First-principles data

rhombohedral BiFeO$_{3}$ [R3c] by HSE → HSE06 birefringence at 193 nm 0.049, HSE06 refractive index at 193 nm 2.38
Mg$_{3}$TeO$_{6}$ [R-3] by HSE → HSE06 birefringence at 193 nm 0.018, HSE06 refractive index at 193 nm 2.08
CaMnPF [P4/nmm] by HSE → HSE06 birefringence at 193 nm 0.926, HSE06 refractive index at 193 nm 1.96
CsCu3O2 [P-3m1] by HSE → HSE06 birefringence at 193 nm 0.106, HSE06 refractive index at 193 nm 1.67
BaMnPF [P4/nmm] by HSE → HSE06 birefringence at 193 nm 0.020, HSE06 refractive index at 193 nm 1.69
NaCa$_{3}$RuO$_{6}$ [R-3c] by HSE → HSE06 birefringence at 193 nm 0.092, HSE06 refractive index at 193 nm 2.34
BaSr$_{5}$O$_{6}$ [C2/m] by HSE → HSE06 birefringence at 193 nm 0.039, HSE06 refractive index at 193 nm 2.14
ErCu3S3 [R-3] by HSE → HSE06 birefringence at 193 nm 0.030, HSE06 refractive index at 193 nm 2.17